rhombohedral NaSr2InBr6 (R3) / GAM / hole mass (harmonic mean over directions): 4.524 m_e
tetragonal BeCu2SnTe4 (I-4) / r2SCAN (remark: doubtful: the gap is so narrow that the bands may be inverted) / hole mass (harmonic mean over directions): 0.167 m_e